Simulation summary

According to HISS, O vacancy in the vicinity of the a-InGaZnO₄/a-Al₂O₃ interface (distance to interface 2 = 2.0 Å, in a-Al₂O₃, Al coordination number 2, E_F − E_VBM(a-InGaZnO₄) = 0, μ from the O₂ molecule) (remark: one site in one model; not converged with the cell's size; a lower structure may be missing; not checked against measurements) has an E_f (q = +2) of -2.73 eV.
According to DD-PBE0, N on O's site in amorphous In-Ga oxide (In:Ga = 1:2) (at an O site originally bonded to Ga at 1.84 Å, Ga at 1.88 Å, In at 2.17 Å, Fermi level at the conduction band minimum, against ½N2 and ½O2) (remark: a learned potential made the glass; not checked against measurements, and a related check on crystals missed; a single hole may be bound too weakly; one site in one model) has an E_f (q = 0) of 4.74 eV.
According to optB88-vdW//rev-vdW-DF2, Mo(OH)Cl4 adsorbed on Si-terminated Mo5Si3(110) (remark: the same calculation in rev-vdW-DF2 missed its lab check) has a formation energy w.r.t. Mo(s) + HCl(g) + H₂O(g) + H₂(g) of -4.88 eV.
According to r2SCAN, one N atom replacing one O atom in amorphous In-Ga-Zn oxide (In:Ga:Zn atomic ratio 2:3:1) (O site coordinated by one Ga (1.86 Å), one Zn (2.05 Å) and two In (2.10, 2.30 Å) in the pristine host, Fermi level at CBM, relative to ½N₂ and ½O₂) (remark: a learned potential made the glass; not checked against measurements, and a related check on crystals missed; one site in one model) has an E_f (q = +1) of 5.15 eV and an E_f (q = -1) of 3.92 eV.
At the RPBE//rev-vdW-DF2 level, MoO2(CH3)I adsorbed on Mo(321) (remark: the same calculation in rev-vdW-DF2 missed its lab check; some starts fell apart, so it may be short-lived) shows a reaction energy of formation from solid molybdenum and the gases CH₄, HI, H₂O and H₂ of -3.32 eV.
At the r2SCAN level, N on O's site in amorphous InGaZnO4 (at an O site originally bonded to Ga at 1.83 Å, Zn at 1.93 Å, Zn at 1.96 Å, Fermi level at the conduction band minimum, against ½N2 and ½O2) (remark: a learned potential made the glass; not checked against measurements, and a related check on crystals missed; a single hole may be bound too weakly; one site in one model) shows an E_f (q = 0) of 4.21 eV.
According to DD-PBE0, one N atom replacing one O atom in amorphous In-Ga-Zn oxide (In:Ga:Zn atomic ratio 3:1:1) (n-type limit (E_F at the CBM), chemical potentials set by ½N₂ and ½O₂, original first shell of the O site: Ga at 1.87 Å, In at 2.18, 2.25 and 2.30 Å) (remark: a learned potential made the glass; not checked against measurements, and a related check on crystals missed; a single hole may be bound too weakly; one site in one model) has an E_f (q = 0) of 5.02 eV.
At the rev-vdW-DF2 level, CH3C(CH)N adsorbed on Si-terminated hexagonal MoSi2(10-11) (remark: this method missed its lab check) shows a reaction energy to form it from the gases CH₄, NH₃ and H₂ of 2.21 eV.